C11H8FNO (space group P-1, no. 2)
functional: r²SCAN+rVV10
CBM effective mass: 17.00 m0

ordered Rb0.5K0.25Na0.25Cl (space group Imma, no. 74)
functional: r²SCAN+rVV10
CBM effective mass: 0.44 m0

Na3AmI6 (sodium americium iodide) (space group C2, no. 5)
functional: r²SCAN+rVV10
CBM effective mass: 13.00 m0

Cs3PmNb2O8 (cesium promethium niobium oxide) (space group P-3m1, no. 164)
functional: r2SCAN
CBM effective mass: 0.95 m0

C10H15Cl2CrO (space group P-1, no. 2)
functional: r²SCAN+rVV10
CBM effective mass: 48.00 m0

perovskite MnRbF3 (space group Pm-3m, no. 221)
functional: r²SCAN+U
CBM effective mass: 0.49 m0

CaCr2P4O14 (space group P1, no. 1)
functional: r²SCAN+U
CBM effective mass: 3.10 m0

RbPbPdF6 (space group Imma)
functional: r2SCAN
CBM effective mass: 2.40 m0